Relaxed structures from a DFT study of the reaction N-H* + SnMe(NMe2)3 → N-SnMe(NMe2)2* + HNMe2 (first ligand exchange) on β-Si3N4(0001) with 6.0 NH2 and 6.0 NH per nm²

They can include metastable forms, forms that only their symmetry keeps from distorting, and reference structures, such as a clean host or a free molecule. Many lattices were held, and may come from another functional. Learned potentials proposed many of the starting structures, and made any amorphous part.

A slab (7 C, 66 H, 72 N, 45 Si and 1 Sn atoms), relaxed in r2SCAN+rVV10 with the first 60 atoms held:
191
Lattice="13.1581 0 0 -6.5791 11.3953 0 0 0 30" pbc="T T F"
H 10.907 0.976 6
H 6.859 1.361 6
H 1.971 1.461 6
H 4.328 4.775 6
H 0.28 5.159 6
H 8.55 5.26 6
H -2.251 8.573 6
H 6.859 8.958 6
H 1.971 9.058 6
H 4.546 1.866 6.36
H -0.657 2.727 6.36
H 9.268 3.005 6.359
H -2.033 5.664 6.36
H 5.922 6.525 6.36
H 2.69 6.803 6.359
H 4.546 9.463 6.36
H -0.657 10.323 6.36
H -3.89 10.602 6.359
N 8.772 0 7.197
Si 10.487 0.212 7.197
Si 7.731 1.378 7.197
Si 1.52 2.207 7.197
N -0.203 2.392 7.197
N 4.609 2.426 7.197
N 8.752 2.779 7.197
N 2.193 3.798 7.197
Si 3.908 4.011 7.197
Si 1.152 5.177 7.197
Si 8.099 6.006 7.197
N -1.97 6.225 7.197
N 6.376 6.19 7.197
N 2.173 6.577 7.197
N -4.386 7.597 7.197
Si -2.672 7.809 7.197
Si 7.731 8.975 7.197
Si 1.52 9.804 7.197
N -0.203 9.989 7.197
N 4.609 10.023 7.197
N -4.406 10.375 7.197
N 4.386 0 8.649
N 10.985 1.02 8.649
N 1.97 1.372 8.649
N 6.782 1.406 8.649
Si 5.059 1.591 8.649
Si -1.152 2.42 8.649
Si 9.251 3.586 8.649
N -2.193 3.798 8.649
N 4.406 4.818 8.649
N 0.203 5.205 8.649
N 8.549 5.171 8.649
Si -1.52 5.39 8.649
Si 5.427 6.218 8.649
Si 2.672 7.384 8.649
N 4.386 7.597 8.649
N -2.173 8.617 8.649
N 1.97 8.969 8.649
N 6.782 9.003 8.649
Si 5.059 9.188 8.649
Si -1.152 10.017 8.649
Si -3.908 11.183 8.649
N 8.772 -0.001 10.128
Si 10.492 0.199 10.1
Si 7.738 1.389 10.101
Si 1.505 2.207 10.102
N -0.219 2.39 10.095
N 4.617 2.413 10.094
N 8.76 2.791 10.093
N 2.193 3.798 10.132
Si 3.914 3.998 10.102
Si 1.159 5.188 10.101
Si 8.085 6.006 10.102
N -1.963 6.211 10.095
N 6.36 6.19 10.095
N 2.181 6.59 10.094
N -4.386 7.597 10.132
Si -2.665 7.798 10.102
Si 7.738 8.987 10.101
Si 1.505 9.804 10.102
N -0.22 9.988 10.094
N 4.619 10.01 10.095
N -4.399 10.389 10.095
N 4.387 0.001 11.647
N 10.991 1 11.554
N 1.949 1.374 11.557
N 6.796 1.42 11.553
Si 5.078 1.588 11.555
Si -1.164 2.406 11.557
Si 9.245 3.599 11.555
N 10.964 3.796 11.648
N 4.409 4.802 11.555
N 0.213 5.215 11.555
N 8.531 5.174 11.556
Si -1.506 5.382 11.555
Si 5.414 6.208 11.556
Si 2.665 7.402 11.555
N 4.385 7.599 11.65
N -2.167 8.599 11.557
N 1.948 8.973 11.555
N 6.796 9.018 11.557
Si 5.075 9.185 11.557
Si -1.162 10.006 11.556
Si -3.91 11.198 11.556
N -0.16 2.415 12.942
N 4.556 2.455 12.932
N 8.752 2.722 12.934
N -2.019 6.246 12.938
N 6.421 6.22 12.937
N 2.176 6.515 12.931
N -0.161 10.018 12.939
N 4.563 10.049 12.942
N -4.398 10.319 12.939
Si 10.471 0.226 13.014
Si 7.721 1.36 13.022
Si 1.535 2.207 13.019
Si 3.893 4.026 13.016
Si 1.142 5.159 13.016
Si 8.115 6.005 13.018
Si -2.68 7.82 13.017
Si 7.728 8.958 13.016
Si 1.534 9.802 13.024
N 2.189 3.796 13.184
N -4.385 7.594 13.184
N 2.191 11.392 13.179
H 4.146 1.82 13.618
H 9.511 2.676 13.616
H -0.499 3.097 13.622
H -2.44 5.612 13.619
H 2.933 6.473 13.615
H 6.084 6.902 13.618
H 4.116 9.413 13.606
H -3.635 10.266 13.616
H -0.492 10.714 13.61
N 10.901 1.137 14.421
N 6.715 1.3 14.41
N 2.099 1.372 14.427
N 4.336 4.928 14.425
N 0.142 5.096 14.426
N 8.667 5.165 14.427
N -2.232 8.721 14.424
N 6.722 8.896 14.422
N 2.09 8.955 14.41
H 1.792 0.416 14.547
H 6.047 2.047 14.536
H 8.351 4.21 14.538
H 5.32 5.129 14.55
H -0.526 5.845 14.55
H 1.788 7.997 14.522
H -1.248 8.935 14.53
H 6.047 9.644 14.523
H 11.879 1.336 14.584
H 10.425 0.836 15.261
H 7.115 0.973 15.287
H 2.011 1.902 15.285
H 3.915 4.592 15.282
H 0.646 4.904 15.283
H 8.569 5.69 15.287
H -2.631 8.372 15.287
H 7.223 8.728 15.286
H 2.146 9.452 15.296
H 4.408 8.846 16.07
H -1.23 10.874 16.222
H 4.645 10.53 16.538
H 0.044 9.72 16.628
H 5.576 1.809 16.871
H 2.449 7.61 16.911
C 4.297 9.558 16.9
C -0.524 10.574 17.01
H 9.697 2.147 17.052
N 6.95 0.284 17.31
N 2.908 9.619 17.318
C 6.224 1.48 17.697
H 4.975 9.23 17.709
H 11.041 1.295 17.848
C 2.432 8.318 17.754
C 9.999 1.602 17.948
H 6.916 2.3 17.918
H -1.114 10.241 17.882
H 1.408 8.379 18.13
Sn 2.156 11.281 18.214
H 5.573 1.336 18.576
H 3.054 7.884 18.556
H 9.907 2.255 18.817
N 1.777 10.636 20.121
H 3.607 9.613 20.214
H 6.571 0.314 20.355
C 2.906 10.132 20.876
C 0.838 11.358 20.952
H 3.466 10.92 21.412
H 7.858 0.835 21.467
H 2.569 9.407 21.632
H 0.435 10.696 21.734

A slab (5 C, 59 H, 71 N, 45 Si and 1 Sn atoms), relaxed in r2SCAN+rVV10 with the first 60 atoms held:
181
Lattice="13.1581 0 0 -6.5791 11.3953 0 0 0 30" pbc="T T F"
H 10.907 0.976 6
H 6.859 1.361 6
H 1.971 1.461 6
H 4.328 4.775 6
H 0.28 5.159 6
H 8.55 5.26 6
H -2.251 8.573 6
H 6.859 8.958 6
H 1.971 9.058 6
H 4.546 1.866 6.36
H -0.657 2.727 6.36
H 9.269 3.005 6.359
H -2.033 5.664 6.36
H 5.922 6.525 6.36
H 2.689 6.803 6.359
H 4.546 9.463 6.36
H -0.657 10.323 6.36
H -3.89 10.602 6.359
N 8.772 0 7.197
Si 10.487 0.212 7.197
Si 7.731 1.379 7.197
Si 1.52 2.207 7.197
N -0.203 2.392 7.197
N 4.609 2.426 7.197
N 8.752 2.779 7.197
N 2.193 3.798 7.197
Si 3.908 4.011 7.197
Si 1.152 5.177 7.197
Si 8.099 6.006 7.197
N -1.97 6.225 7.197
N 6.376 6.191 7.197
N 2.173 6.577 7.197
N -4.386 7.597 7.197
Si -2.672 7.809 7.197
Si 7.731 8.975 7.197
Si 1.52 9.804 7.197
N -0.203 9.989 7.197
N 4.609 10.023 7.197
N -4.406 10.375 7.197
N 4.386 0 8.649
N 10.985 1.02 8.649
N 1.97 1.372 8.649
N 6.783 1.406 8.649
Si 5.059 1.591 8.649
Si -1.152 2.42 8.649
Si 9.251 3.586 8.649
N -2.193 3.799 8.649
N 4.406 4.818 8.649
N 0.203 5.205 8.649
N 8.549 5.171 8.649
Si -1.52 5.389 8.649
Si 5.427 6.218 8.649
Si 2.672 7.384 8.649
N 4.386 7.597 8.649
N -2.173 8.617 8.649
N 1.97 8.969 8.649
N 6.782 9.003 8.649
Si 5.059 9.188 8.649
Si -1.152 10.017 8.649
Si -3.908 11.183 8.649
N 8.774 0 10.129
Si 10.495 0.2 10.104
Si 7.738 1.389 10.102
Si 1.505 2.208 10.102
N -0.22 2.392 10.095
N 4.617 2.413 10.094
N 8.761 2.791 10.094
N 2.192 3.798 10.131
Si 3.914 3.998 10.101
Si 1.159 5.189 10.101
Si 8.086 6.005 10.101
N -1.962 6.211 10.094
N 6.361 6.189 10.093
N 2.182 6.589 10.093
N -4.386 7.597 10.131
Si -2.665 7.797 10.101
Si 7.739 8.988 10.1
Si 1.506 9.805 10.1
N -0.219 9.989 10.093
N 4.618 10.01 10.094
N -4.4 10.391 10.094
N 4.383 0.003 11.643
N 10.998 0.997 11.562
N 1.945 1.376 11.559
N 6.795 1.419 11.553
Si 5.077 1.589 11.555
Si -1.163 2.408 11.557
Si 9.246 3.598 11.557
N -2.193 3.798 11.65
N 4.411 4.8 11.555
N 0.217 5.222 11.556
N 8.532 5.172 11.555
Si -1.504 5.385 11.555
Si 5.417 6.205 11.553
Si 2.67 7.399 11.552
N 4.388 7.595 11.643
N -2.167 8.6 11.555
N 1.949 8.969 11.554
N 6.795 9.019 11.555
Si 5.075 9.182 11.555
Si -1.167 10.009 11.553
Si -3.913 11.201 11.556
N -0.156 2.442 12.943
N 4.564 2.454 12.936
N 8.754 2.717 12.938
N -2.02 6.249 12.936
N 6.424 6.222 12.933
N 2.185 6.526 12.937
N -0.166 10.024 12.935
N 4.549 10.035 12.939
N -4.402 10.32 12.937
Si 10.47 0.22 13.026
Si 7.715 1.357 13.024
Si 1.542 2.214 13.022
Si 3.902 4.025 13.02
Si 1.151 5.169 13.017
Si 8.117 6.008 13.014
Si -2.68 7.824 13.017
Si 7.728 8.958 13.013
Si 1.526 9.806 13.01
N 2.195 3.804 13.186
N -4.383 7.595 13.179
N 2.19 11.388 13.167
H 4.161 1.819 13.627
H 9.503 2.677 13.629
H -0.467 3.17 13.592
H -2.44 5.616 13.618
H 2.948 6.47 13.614
H 6.087 6.905 13.613
H 4.116 9.396 13.607
H -3.641 10.27 13.616
H -0.487 10.724 13.609
H 11.914 1.434 14.326
N 10.958 1.088 14.434
N 6.734 1.259 14.434
N 2.103 1.372 14.421
N 4.348 4.934 14.421
N 0.141 5.112 14.417
N 8.666 5.165 14.423
N -2.24 8.727 14.422
N 6.718 8.883 14.414
N 2.057 8.973 14.436
H 1.795 0.417 14.546
H 8.316 4.221 14.532
H 5.331 5.14 14.54
H -0.529 5.86 14.535
H 1.747 8.011 14.516
H -1.264 8.962 14.537
H 6.036 9.62 14.524
H 6.075 2.008 14.596
H 7.298 1.053 15.262
H 2.049 1.896 15.284
H 3.933 4.607 15.284
H 0.627 4.906 15.281
H 8.566 5.692 15.282
H -2.653 8.398 15.285
H 7.21 8.69 15.277
H 1.82 9.493 15.275
H 4.02 9.121 16.12
H 0.057 2.742 16.171
H 9.081 2.956 16.173
H -1.607 3.331 16.23
Sn 10.667 0.441 16.336
N 8.738 0.986 16.82
C -0.817 2.878 16.836
C 4.426 9.788 16.882
C 8.604 2.425 17.004
H 7.541 2.711 17.012
H 5.501 9.626 16.974
N 11.899 1.644 17.449
H 0.705 0.805 17.648
H -0.528 3.608 17.609
H 3.953 9.586 17.844
H 1.637 10.579 17.777
C 8.119 0.264 17.92
H 9.058 2.788 17.942
H 7.044 0.494 17.961
C -0.208 1.032 18.234
H 12.605 0.1 18.691
H 8.54 0.517 18.911
H 0.096 1.702 19.051

A slab (5 C, 59 H, 71 N, 45 Si and 1 Sn atoms), relaxed in r2SCAN+rVV10 with the first 60 atoms held:
181
Lattice="13.1581 0 0 -6.5791 11.3953 0 0 0 30" pbc="T T F"
H 10.907 0.976 6
H 6.859 1.361 6
H 1.971 1.461 6
H 4.328 4.775 6
H 0.28 5.159 6
H 8.55 5.26 6
H -2.251 8.573 6
H 6.859 8.958 6
H 1.971 9.058 6
H 4.546 1.866 6.36
H -0.657 2.727 6.36
H 9.269 3.005 6.359
H -2.033 5.664 6.36
H 5.922 6.525 6.36
H 2.689 6.803 6.359
H 4.546 9.463 6.36
H -0.657 10.323 6.36
H -3.89 10.602 6.359
N 8.772 0 7.197
Si 10.487 0.212 7.197
Si 7.731 1.379 7.197
Si 1.52 2.207 7.197
N -0.203 2.392 7.197
N 4.609 2.426 7.197
N 8.752 2.779 7.197
N 2.193 3.798 7.197
Si 3.908 4.011 7.197
Si 1.152 5.177 7.197
Si 8.099 6.006 7.197
N -1.97 6.225 7.197
N 6.376 6.191 7.197
N 2.173 6.577 7.197
N -4.386 7.597 7.197
Si -2.672 7.809 7.197
Si 7.731 8.975 7.197
Si 1.52 9.804 7.197
N -0.203 9.989 7.197
N 4.609 10.023 7.197
N -4.406 10.375 7.197
N 4.386 0 8.649
N 10.985 1.02 8.649
N 1.97 1.372 8.649
N 6.783 1.406 8.649
Si 5.059 1.591 8.649
Si -1.152 2.42 8.649
Si 9.251 3.586 8.649
N -2.193 3.799 8.649
N 4.406 4.818 8.649
N 0.203 5.205 8.649
N 8.549 5.171 8.649
Si -1.52 5.389 8.649
Si 5.427 6.218 8.649
Si 2.672 7.384 8.649
N 4.386 7.597 8.649
N -2.173 8.617 8.649
N 1.97 8.969 8.649
N 6.782 9.003 8.649
Si 5.059 9.188 8.649
Si -1.152 10.017 8.649
Si -3.908 11.183 8.649
N 8.773 0 10.129
Si 10.494 0.2 10.103
Si 7.738 1.389 10.101
Si 1.505 2.207 10.102
N -0.22 2.393 10.094
N 4.616 2.413 10.094
N 8.761 2.791 10.094
N 2.192 3.798 10.13
Si 3.914 3.998 10.101
Si 1.159 5.189 10.101
Si 8.086 6.006 10.101
N -1.962 6.212 10.094
N 6.361 6.189 10.093
N 2.182 6.589 10.093
N -4.386 7.597 10.131
Si -2.665 7.798 10.102
Si 7.738 8.988 10.101
Si 1.506 9.805 10.101
N -0.219 9.989 10.094
N 4.618 10.01 10.094
N -4.4 10.39 10.094
N 4.383 0.002 11.644
N 10.997 0.999 11.56
N 1.946 1.375 11.559
N 6.794 1.42 11.552
Si 5.075 1.588 11.555
Si -1.164 2.409 11.554
Si 9.245 3.599 11.557
N -2.194 3.799 11.648
N 4.412 4.8 11.555
N 0.216 5.223 11.555
N 8.531 5.173 11.555
Si -1.505 5.386 11.555
Si 5.417 6.205 11.554
Si 2.67 7.4 11.552
N 4.388 7.595 11.644
N -2.167 8.599 11.556
N 1.951 8.969 11.554
N 6.795 9.019 11.556
Si 5.075 9.183 11.555
Si -1.166 10.008 11.555
Si -3.913 11.2 11.556
N -0.158 2.445 12.939
N 4.558 2.45 12.935
N 8.753 2.718 12.937
N -2.02 6.249 12.937
N 6.423 6.222 12.935
N 2.184 6.528 12.939
N -0.164 10.023 12.937
N 4.551 10.039 12.938
N -4.402 10.321 12.938
Si 10.47 0.222 13.023
Si 7.714 1.358 13.022
Si 1.539 2.214 13.021
Si 3.9 4.024 13.019
Si 1.15 5.169 13.015
Si 8.117 6.008 13.015
Si -2.68 7.824 13.019
Si 7.727 8.958 13.015
Si 1.528 9.807 13.011
N 2.194 3.804 13.182
N -4.384 7.595 13.181
N 2.19 11.391 13.169
H 4.155 1.818 13.629
H 9.502 2.678 13.628
H -0.467 3.176 13.583
H -2.441 5.616 13.619
H 2.948 6.467 13.614
H 6.087 6.907 13.614
H 4.12 9.401 13.609
H -3.643 10.274 13.62
H -0.485 10.722 13.61
H 11.928 1.415 14.327
N 10.963 1.093 14.428
N 6.728 1.262 14.428
N 2.083 1.376 14.43
N 4.347 4.931 14.421
N 0.141 5.104 14.416
N 8.668 5.164 14.424
N -2.241 8.727 14.424
N 6.718 8.887 14.417
N 2.069 8.976 14.436
H 1.769 0.42 14.537
H 8.323 4.219 14.535
H 5.331 5.14 14.532
H -0.528 5.852 14.542
H 1.765 8.013 14.519
H -1.265 8.962 14.543
H 6.044 9.633 14.529
H 6.066 2.009 14.584
H 7.299 1.066 15.255
H 1.952 1.895 15.291
H 3.945 4.587 15.284
H 0.627 4.888 15.276
H 8.569 5.692 15.282
H -2.658 8.403 15.286
H 7.21 8.697 15.28
H 1.839 9.494 15.277
H -1.241 3.216 15.919
H 4.157 9.145 16.151
Sn 10.634 0.473 16.324
H 9.064 2.982 16.34
N 8.682 0.966 16.801
C 4.464 9.85 16.925
H 7.455 2.67 17.01
C -1.11 3.072 16.995
C 8.517 2.385 17.077
H 5.539 9.767 17.095
H -0.108 3.449 17.261
N 11.928 1.676 17.355
H -1.84 3.721 17.513
H 1.555 10.482 17.575
H 6.904 0.345 17.732
C 7.986 0.152 17.78
H 3.937 9.626 17.855
H 8.873 2.678 18.08
H 8.303 0.342 18.822
C 12.031 1.477 18.785
H 11.936 0.416 19.039
H -0.146 1.814 19.153
H 11.266 2.032 19.36

A slab (5 C, 59 H, 71 N, 45 Si and 1 Sn atoms), relaxed in r2SCAN+rVV10 with the first 60 atoms held:
181
Lattice="13.1581 0 0 -6.5791 11.3953 0 0 0 30" pbc="T T F"
H 10.907 0.976 6
H 6.859 1.361 6
H 1.971 1.461 6
H 4.328 4.775 6
H 0.28 5.159 6
H 8.55 5.26 6
H -2.251 8.573 6
H 6.859 8.958 6
H 1.971 9.058 6
H 4.546 1.866 6.36
H -0.657 2.727 6.36
H 9.269 3.005 6.359
H -2.033 5.664 6.36
H 5.922 6.525 6.36
H 2.689 6.803 6.359
H 4.546 9.463 6.36
H -0.657 10.323 6.36
H -3.89 10.602 6.359
N 8.772 0 7.197
Si 10.487 0.212 7.197
Si 7.731 1.379 7.197
Si 1.52 2.207 7.197
N -0.203 2.392 7.197
N 4.609 2.426 7.197
N 8.752 2.779 7.197
N 2.193 3.798 7.197
Si 3.908 4.011 7.197
Si 1.152 5.177 7.197
Si 8.099 6.006 7.197
N -1.97 6.225 7.197
N 6.376 6.191 7.197
N 2.173 6.577 7.197
N -4.386 7.597 7.197
Si -2.672 7.809 7.197
Si 7.731 8.975 7.197
Si 1.52 9.804 7.197
N -0.203 9.989 7.197
N 4.609 10.023 7.197
N -4.406 10.375 7.197
N 4.386 0 8.649
N 10.985 1.02 8.649
N 1.97 1.372 8.649
N 6.783 1.406 8.649
Si 5.059 1.591 8.649
Si -1.152 2.42 8.649
Si 9.251 3.586 8.649
N -2.193 3.799 8.649
N 4.406 4.818 8.649
N 0.203 5.205 8.649
N 8.549 5.171 8.649
Si -1.52 5.389 8.649
Si 5.427 6.218 8.649
Si 2.672 7.384 8.649
N 4.386 7.597 8.649
N -2.173 8.617 8.649
N 1.97 8.969 8.649
N 6.782 9.003 8.649
Si 5.059 9.188 8.649
Si -1.152 10.017 8.649
Si -3.908 11.183 8.649
N 8.773 0 10.13
Si 10.494 0.2 10.101
Si 7.739 1.39 10.1
Si 1.505 2.209 10.101
N -0.22 2.392 10.096
N 4.615 2.413 10.091
N 8.762 2.792 10.095
N 2.19 3.799 10.129
Si 3.912 3.999 10.1
Si 1.157 5.191 10.107
Si 8.085 6.006 10.101
N -1.96 6.21 10.096
N 6.361 6.189 10.093
N 2.18 6.591 10.093
N -4.385 7.597 10.131
Si -2.664 7.796 10.101
Si 7.738 8.988 10.102
Si 1.506 9.804 10.101
N -0.219 9.989 10.094
N 4.618 10.011 10.094
N -4.4 10.391 10.095
N 4.41 4.799 11.55
N 4.382 0.002 11.646
N 10.992 1.002 11.557
N 1.949 1.379 11.555
N 6.794 1.418 11.553
Si 5.074 1.588 11.55
Si -1.16 2.407 11.559
Si 9.248 3.602 11.556
N 0.22 5.227 11.568
N 8.533 5.175 11.555
Si -1.5 5.388 11.561
Si 5.414 6.202 11.553
Si 2.672 7.4 11.552
N 4.389 7.597 11.64
N -2.168 8.601 11.554
N 1.951 8.972 11.555
N 6.793 9.018 11.555
Si 5.075 9.182 11.553
Si -1.166 10.009 11.553
Si -3.917 11.2 11.558
N -2.189 3.799 11.656
N -0.152 2.414 12.945
N 4.569 2.455 12.929
N 8.755 2.722 12.936
N 6.418 6.211 12.933
N -2.035 6.252 12.941
N 2.195 6.524 12.934
N -0.16 10.026 12.934
N 4.555 10.044 12.935
N -4.415 10.324 12.94
Si 10.472 0.222 13.015
Si 7.721 1.363 13.016
Si 1.548 2.214 13.02
Si 3.906 4.029 13.021
Si 1.157 5.171 13.039
Si 8.109 6.007 13.015
Si -2.693 7.832 13.014
Si 7.715 8.961 13.021
Si 1.533 9.806 13.015
N 8.769 -0.001 13.181
N 2.196 3.802 13.183
N 8.764 7.597 13.182
H 4.155 1.818 13.61
H 9.512 2.675 13.62
H -0.502 3.088 13.624
H -2.499 5.619 13.597
H 2.964 6.472 13.606
H 6.067 6.872 13.626
H 4.139 9.41 13.618
H -3.654 10.271 13.619
H -0.491 10.719 13.608
H -0.585 5.889 14.35
N 10.922 1.12 14.427
N 6.72 1.294 14.423
N 2.127 1.392 14.418
N 4.329 4.91 14.427
N 0.169 5.207 14.444
N 8.675 5.171 14.42
N -2.253 8.755 14.406
N 6.709 8.882 14.426
N 2.076 8.96 14.424
H 11.912 1.297 14.542
H 8.358 4.218 14.545
H 1.746 8.006 14.508
H -1.272 8.982 14.511
H 1.857 0.44 14.615
H 6.051 2.042 14.554
H 5.298 5.101 14.63
H 6.043 9.629 14.563
H 2.309 1.944 15.243
H 3.76 4.71 15.249
H 10.517 0.754 15.28
H 7.218 1.089 15.28
H 8.601 5.702 15.279
H -2.649 8.424 15.276
H 7.196 8.654 15.282
H 1.937 9.473 15.286
H -2.369 6.293 16.229
H 2.71 6.865 16.305
H 0.34 1.989 16.383
Sn 0.489 4.712 16.382
H -0.389 7.916 16.419
H -1.274 2.694 16.569
C -0.234 2.763 16.893
N 2.479 4.852 16.882
H 4.153 6.124 16.988
C 3.057 6.173 17.077
C -2.057 5.923 17.225
H -2.371 4.876 17.297
C -0.233 7.453 17.411
N -0.631 6.055 17.477
H 2.514 2.926 17.737
H 0.82 7.568 17.674
H 4.052 3.798 17.792
C 2.961 3.914 17.882
H -0.178 2.619 17.973
H -2.626 6.489 17.978
H 2.828 6.603 18.067
H -0.819 8.038 18.135
H 2.75 4.231 18.918

A slab (5 C, 59 H, 71 N, 45 Si and 1 Sn atoms), relaxed in r2SCAN+rVV10 with the first 60 atoms held:
181
Lattice="13.1581 0 0 -6.5791 11.3953 0 0 0 30" pbc="T T F"
H 10.907 0.976 6
H 6.859 1.361 6
H 1.971 1.461 6
H 4.328 4.775 6
H 0.28 5.159 6
H 8.55 5.26 6
H -2.251 8.573 6
H 6.859 8.958 6
H 1.971 9.058 6
H 4.546 1.866 6.36
H -0.657 2.727 6.36
H 9.268 3.005 6.359
H -2.033 5.664 6.36
H 5.922 6.525 6.36
H 2.69 6.803 6.359
H 4.546 9.463 6.36
H -0.657 10.323 6.36
H -3.89 10.602 6.359
N 8.772 0 7.197
Si 10.487 0.212 7.197
Si 7.731 1.378 7.197
Si 1.52 2.207 7.197
N -0.203 2.392 7.197
N 4.609 2.426 7.197
N 8.752 2.779 7.197
N 2.193 3.798 7.197
Si 3.908 4.011 7.197
Si 1.152 5.177 7.197
Si 8.099 6.006 7.197
N -1.97 6.225 7.197
N 6.376 6.19 7.197
N 2.173 6.577 7.197
N -4.386 7.597 7.197
Si -2.672 7.809 7.197
Si 7.731 8.975 7.197
Si 1.52 9.804 7.197
N -0.203 9.989 7.197
N 4.609 10.023 7.197
N -4.406 10.375 7.197
N 4.386 0 8.649
N 10.985 1.02 8.649
N 1.97 1.372 8.649
N 6.782 1.406 8.649
Si 5.059 1.591 8.649
Si -1.152 2.42 8.649
Si 9.251 3.586 8.649
N -2.193 3.798 8.649
N 4.406 4.818 8.649
N 0.203 5.205 8.649
N 8.549 5.171 8.649
Si -1.52 5.39 8.649
Si 5.427 6.218 8.649
Si 2.672 7.384 8.649
N 4.386 7.597 8.649
N -2.173 8.617 8.649
N 1.97 8.969 8.649
N 6.782 9.003 8.649
Si 5.059 9.188 8.649
Si -1.152 10.017 8.649
Si -3.908 11.183 8.649
N 8.773 0 10.13
Si 10.494 0.2 10.103
Si 7.738 1.389 10.102
Si 1.505 2.208 10.102
N -0.219 2.393 10.094
N 4.617 2.413 10.095
N 8.761 2.791 10.095
N 2.192 3.798 10.131
Si 3.914 3.998 10.102
Si 1.159 5.189 10.101
Si 8.085 6.006 10.102
N -1.962 6.212 10.094
N 6.361 6.188 10.094
N 2.182 6.589 10.093
N -4.386 7.597 10.131
Si -2.665 7.798 10.102
Si 7.738 8.988 10.101
Si 1.505 9.805 10.101
N -0.219 9.989 10.094
N 4.618 10.009 10.094
N -4.4 10.391 10.095
N 4.384 0.002 11.644
N 10.998 0.997 11.56
N 1.946 1.376 11.559
N 6.795 1.42 11.555
Si 5.076 1.588 11.557
Si -1.164 2.409 11.554
Si 9.245 3.599 11.557
N -2.194 3.799 11.647
N 4.412 4.799 11.557
N 0.216 5.223 11.555
N 8.531 5.173 11.556
Si -1.504 5.387 11.555
Si 5.417 6.204 11.555
Si 2.67 7.4 11.552
N 4.388 7.594 11.643
N -2.167 8.6 11.556
N 1.95 8.97 11.554
N 6.795 9.018 11.556
Si 5.075 9.181 11.554
Si -1.166 10.008 11.555
Si -3.913 11.2 11.557
N -0.157 2.447 12.937
N 4.56 2.45 12.938
N 8.757 2.718 12.938
N -2.02 6.249 12.937
N 6.422 6.22 12.936
N 2.184 6.527 12.938
N -0.164 10.024 12.937
N 4.549 10.035 12.936
N -4.402 10.32 12.938
Si 10.472 0.22 13.023
Si 7.717 1.359 13.024
Si 1.539 2.214 13.021
Si 3.9 4.023 13.021
Si 1.151 5.17 13.014
Si 8.116 6.008 13.017
Si -2.68 7.824 13.019
Si 7.727 8.959 13.016
Si 1.528 9.807 13.012
N 2.194 3.804 13.182
N -4.384 7.595 13.182
N 2.192 11.39 13.171
H 4.157 1.818 13.632
H 9.507 2.679 13.628
H -0.467 3.179 13.581
H -2.441 5.616 13.618
H 2.949 6.467 13.613
H 6.085 6.902 13.617
H 4.118 9.397 13.606
H -3.643 10.274 13.62
H -0.486 10.722 13.612
H 11.943 1.403 14.312
N 10.977 1.087 14.426
N 6.737 1.267 14.436
N 2.08 1.375 14.43
N 4.341 4.928 14.426
N 0.142 5.11 14.415
N 8.668 5.164 14.424
N -2.24 8.725 14.424
N 6.719 8.89 14.418
N 2.065 8.973 14.435
H 1.765 0.419 14.533
H 8.324 4.218 14.536
H -0.527 5.859 14.537
H 1.757 8.011 14.519
H -1.264 8.961 14.546
H 6.042 9.634 14.525
H 6.073 2.014 14.59
H 5.324 5.131 14.554
H 7.312 1.084 15.262
H 1.94 1.891 15.291
H 3.917 4.597 15.283
H 0.629 4.9 15.277
H 8.569 5.69 15.284
H -2.659 8.402 15.286
H 7.214 8.711 15.282
H 1.843 9.493 15.278
H -1.115 3.151 15.906
H 4.105 9.134 16.119
Sn 10.677 0.458 16.323
H 9.198 3.01 16.276
N 8.753 1.028 16.819
H 7.573 2.774 16.94
C 4.422 9.815 16.909
C 8.625 2.461 17.032
C -0.884 2.968 16.959
H 0.169 3.256 17.122
H 5.489 9.69 17.099
N 12.073 1.581 17.308
H -1.5 3.661 17.561
H 1.576 10.592 17.667
C 8.043 0.272 17.834
H 6.966 0.497 17.789
H 3.868 9.598 17.824
H 8.979 2.787 18.026
C 12.285 1.338 18.718
H 8.374 0.492 18.865
H 12.131 0.28 18.958
H 0.159 1.59 19.005
H 11.617 1.932 19.369
